IScSi in P3̄m1 was studied in r2SCAN+rVV10, where its enthalpy of formation equals -0.98 eV atom⁻¹.

Ac2Ni2Hg in Cmmm was studied in r²SCAN, where its magnetic moment equals 0.00 μB per atom.